Calculated properties

Pt2RhZn [Pmm2]; r2SCAN; DOS within ~0.2 eV of EF 1.181 states/eV per atom; average vF 2.669 10⁵ m/s; direction-averaged ωp 4.932 eV; product of resistivity and electron mean free path, averaged over directions 7.684 10⁻¹⁶ Ω m²
ZrV5O3 [P31m]; vdW-DF2; DOS within ~0.2 eV of EF 0.949 states/eV per atom
LaAuSb2 [P4/nmm], constrained to the LaCoSb2 lattice; r²SCAN+rVV10; DOS within ~0.2 eV of EF 0.328 states/eV per atom
ReWSe3Te [P3m1]; BEEF-vdW; DOS within ~0.2 eV of EF 0.497 states/eV per atom
W3Ti [Pmm2]; GAM (remark: doubtful); DOS within ~0.2 eV of EF 0.906 states/eV per atom
Mg2AuZn3 [R-3m]; PBEsol; DOS within ~0.2 eV of EF 0.261 states/eV per atom
Ta3NbAsSb3 [Cm]; optB88-vdW; DOS within ~0.2 eV of EF 0.245 states/eV per atom
Nb2BC [Amm2]; r2SCAN; DOS within ~0.2 eV of EF 0.369 states/eV per atom; average vF 6.392 10⁵ m/s